Crystal, Symmetry, Method, Remark, Result
HfSnPtSe5S, P1, rVV10, -, hole conductivity effective mass (directional harmonic mean) 0.402 mₑ; G_Hill 13.42 GPa; modulus of elasticity (Hill average) 35.39 GPa; maximum phonon frequency at Γ (simulation cell) 321.6 cm^-1; Poisson's ratio νH in the Hill approximation 0.319
KBa2SbO, P4/mmm, r²SCAN, doubtful: two programs disagree under PBEsol, hole conductivity effective mass (directional harmonic mean) 0.233 mₑ